Crystal, Space group, Case, Functional, Remark, Result
gas-phase ion-pair formation e⁻ + InH2(NMe2) → InH(NMe2)⁺ + H⁻ + e⁻, -, -, B2GP-PLYP-D3(BJ)//ωB97X-D3(BJ), not checked against measurements, thermochemical onset at 0 K 8.88 eV
"single Cu adatom on TiN(111), with a full layer of O in the places of the next N, and H on one O in three", -, -, r2SCAN+rVV10, "this method missed its lab check on barriers; the adatom is only metastable, as it can react with the surface; an idealized termination", activation energy for adatom hopping along the easiest direction 0.135 eV
the product complex of the gas-phase ligand exchange Ga(CH3)3 + BH3 → GaH(CH3)2 + BH2CH3, -, singlet, PBE0-D3(BJ)//ωB97X-D3(BJ), not checked against measurements, ΔH(298 K) relative to separated reactants -158.8 kJ mol⁻¹
cyclo[CCCH2CH2CCHCH2CH] surface species on iridium (111), -, -, RPBE//rev-vdW-DF2, the same calculation in rev-vdW-DF2 missed its lab check, formation energy with CH4(g) and H2(g) as reference states 9.64 eV
Al on Hf's site in a stack of amorphous HfO2 between TaN(001) electrodes with 4.8 more O per nm², -, "amorphous HfO2 region, 9.7 Å away from the last atomic plane of the electrode at interface 1, bonded to 7×O, 8.0×10¹³ cm⁻²", LAK, one site in one model; includes a wider rearrangement of the stack; not checked against measurements, "ΔE_f at the electrode E_F, fcc Al and hcp Hf as chemical-potential references 0.25 eV"
gaseous ZrF4(AsH3)⁺, -, "doublet, in loosely held pieces, cation of: (arsine)tetrafluorozirconium", ωB97X-D3(BJ), -, minimum Zr-F distance 1.878 angstrom; Zr-As internuclear distance 4.422 angstrom
amorphous InGaZnO4 generated with a cooling rate of 270 K/ps, -, "Zn atom (bonded to 4 O; to 5 O without the defect; 3.04 Å from the defect) at an O vacancy holding two H (charge 0; as two H on metals; the missing O was bonded to 1 In, 1 Ga and 2 Zn; nearest metals Ga at 1.9 Å, Zn at 2.1 Å, Zn at 3.1 Å, In at 3.3 Å and In at 3.4 Å)", r²SCAN, not checked against measurements; a learned potential made the glass; includes a lasting rearrangement of the glass; with the core hole its sign may differ, "initial-state Zn 1s core-level binding energy shift relative to the Zn average in the defect-free film -0.01 eV; ΔE_B(Zn 1s, initial state) with respect to the same site in the defect-free cell 0.34 eV"
Si dangling-bond defect of the N_2O≡Si type near the interface of Si4O5N2 on Si(001), -, "1.9 Å into the amorphous Si4O5N2 from interface 1, total charge 0, reaction: Si• + H2O → Si-OH + H", RPBE, "one path at one site in one model; an end point may not be fully relaxed; more than one step, with one saddle converged; the path dips below its start; not checked against measurements", forward reaction barrier 0.62 eV
Mo3Si, Pm-3n, "free-standing 0.46 nm thick (111) film, 7 atomic layers, both faces Si-terminated, 300 K, current along [10-1]", PBEsol + non-self-consistent spin-orbit coupling on rescaled r2SCAN geometries, not checked against measurements, ballistic conductance per width G/W at -0.2 eV relative to the Fermi level 1.33 G₀/nm; ballistic conductance per width G/W at -0.1 eV relative to the Fermi level 2.01 G₀/nm; ballistic conductance per width G/W at +0.1 eV relative to the Fermi level 2.51 G₀/nm; ballistic conductance per width G/W at +0.2 eV relative to the Fermi level 1.73 G₀/nm
"Mo-doped ZnO (P63mc, 2.78% of Zn sites substituted, 1.2×10²¹ cm⁻³)", -, "periodic doping, neutral charge state, lattice vectors held at pristine r2SCAN values, 3m symmetry at the dopant, SOC off", HSE06 on r2SCAN geometries, this method missed its lab check; the Fermi level is uncertain, ε_F − ε_v 3.985 eV; blue shift of the absorption edge 1.657 eV
zinc-blende SiC, -, "carbon vacancy next to the silicon vacancy, 3C polytype, charge -1, spin 1/2, about Cs symmetry, nucleus: Si with 4 C at 1.83 to 1.91 Å, 1.83 Å from the atom with the most spin", r2SCAN on HSE06 geometries, -, ∫(ρ↑ − ρ↓) dV over the atom's Voronoi cell 0.003 electrons
reaction CH3NCH2* + O* → CH3NCH* + OH* on the Mo(110) surface, -, -, optB88-vdW//rev-vdW-DF2, not checked against measurements, ΔE_rxn (species adsorbed separately) 0.50 eV
gas-phase dissociation ZrCpF2 → ZrF2 + Cp, -, -, PBE0-D3(BJ)//ωB97X-D3(BJ), not checked against measurements; a ground state's spin is unsure, BDE at 0 K 4.58 eV
gaseous FeI(CO)4⁺, -, "singlet, cation of: tetracarbonyliodoiron", PBE0-D3(BJ)//ωB97X-D3(BJ), -, E(triplet) − E(singlet) 0.33 eV; electronic spin-state splitting (quintet minus singlet) 0.49 eV
amorphous In-Ga-Zn-O (In:Ga:Zn = 2:2:1), -, "O atom (bonded to 1 In, 1 Ga and 1 Zn at 1.86 to 2.19 Å), quenched sample no. 8, free of defects", r²SCAN, such values missed their lab check; a learned potential made the glass, ¹⁷O NMR quadrupolar coupling parameter C_Q 5.93 MHz; asymmetry parameter of the nuclear quadrupole interaction 0.44
zircon-type HfSiO4, -, "bismuth substituting for hafnium, lowest-energy configuration for each charge state", DD-r2SCAN, not checked against measurements, "algebraically smallest eigenvalue of P_ij, the elastic dipole tensor, in the +1 charge state with E_F at the valence-band edge (positive if the crystal expands) 0.5 eV; elastic dipole P_mid (intermediate eigenvalue, positive for outward expansion of the crystal), charge +1, E_F = VBM 0.5 eV; maximum eigenvalue of the elastic dipole tensor P_ij for q = +1 and E_F = E_VBM (positive = expansive) 3.5 eV"
fluorosilicate glass (SiOF) with 7% F (modelled as Si36F8O68), -, "reaction Si-O + HCl → Si-Cl + H-O of one molecule with one Si-O bond, at one 1.62 Å bond picked as typical, with the attacked Si bonded to 4 O, and the leaving O to 2 Si at an angle of 142° to the bond, in the product", r2SCAN+rVV10, the glass is a bond-switching model, Si–O distance (attacked atom to leaving atom) 3.25 angstrom; separation between the Si under attack and the incoming molecule's Cl 2.03 angstrom; interatomic distance between the reacting molecule's Cl and the migrating H 2.53 angstrom; d(O_leaving–H_transferred) 0.96 angstrom
"dissociative electron ionisation of an isolated YCl3(AsH3) molecule giving neutral YCl2(AsH3), Cl⁺ and 2 outgoing electrons", -, -, B2GP-PLYP-D3(BJ)//ωB97X-D3(BJ), not checked against measurements, thermochemical onset at 0 K 18.62 eV
interstitial O in amorphous Ga-Zn-O with an Ga/Zn atomic ratio of 5/1, -, "E_F = E_c, μ = ½E(O2), O_a–O_b peroxo species when q = 0, r(O_a–Ga) = 1.93, 1.95 Å, r(O_b–Ga) = 2.02, 2.04 Å", r²SCAN, "a learned potential made the glass; not checked against measurements, and a related check on crystals missed; a single hole may be bound too weakly; one site in one model; includes a lasting rearrangement of the glass", formation energy in charge state -1 -0.62 eV
gas-phase reaction CH3NCHC(CH2)OH → CH3NCHCCH + H2O, -, -, PBE0-D3(BJ), -, "magnitude of the imaginary frequency at the transition state 1078 cm⁻¹; C–H distance in the transition state, breaking bond 1.653 angstrom; C–O distance in the transition state, breaking bond 1.544 angstrom; d_TS(O-H), forming bond 1.096 angstrom"
"bare, unpassivated (10-10) AlN", -, "C atom (in C3H9Si; bonded to 3 H and Si; one of 2 alike) of reacted SiMe4 (split into C3H9Si (on Al and N) and CH3 (on Al)), adsorbed at an areal density of 1.08/nm²", r2SCAN ΔSCF on r2SCAN+rVV10 geometries, not checked against measurements; other products may be lower, core-level C 1s binding-energy shift (relative to C bonded to 3 H and Si in gaseous SiMe4) -0.74 eV; initial-state part of the C 1s shift (relative to C bonded to 3 H and Si in gaseous SiMe4) 0.50 eV; final-state (screening) part of the C 1s shift (relative to C bonded to 3 H and Si in gaseous SiMe4) -1.24 eV
C, Fd-3m, "substitutional fluorine dopant, charge +2, spin 1/2, about C3v symmetry, nucleus: C with 1 F at 1.46 Å and 3 C at 1.51 Å, 2.93 Å from the atom with the most spin", PBEsol on HSE06 geometries, -, isotropic ¹³C hyperfine coupling constant 8.89 MHz; dipolar ¹³C hyperfine coupling constant T (A∥ = a_iso + 2T) 6.11 MHz; ∫(ρ↑ − ρ↓) dV over the atom's Voronoi cell 0.046 electrons
gas-phase reaction CdMe2 + NH3 → CdMe(NH2) + CH4, -, -, ωB97M-V//PBE0-D3(BJ), not checked against measurements; a structure keeps a stray imaginary mode; the barrier from the reactants' complex may be much higher, "H_TS − ΣH(separated reactants) at 298 K, one step 121.5 kJ mol⁻¹; Gibbs free energy of activation at 298 K and 1 bar (one step, relative to separated reactants) 157 kJ mol⁻¹; Gibbs free energy of activation at 500 K and 1 bar (one step, relative to separated reactants) 182 kJ mol⁻¹; Gibbs free energy of activation at 700 K and 1 bar (one step, relative to separated reactants) 207 kJ mol⁻¹"
gas-phase dissociation Rh(C5Me5)⁻ → Rh + C5Me5⁻, -, -, ωB97M-V//ωB97X-D3(BJ), not checked against measurements; a ground state's spin is unsure; an atom's spin-orbit lowering may be too small, ΔE_diss(0 K) 2.28 eV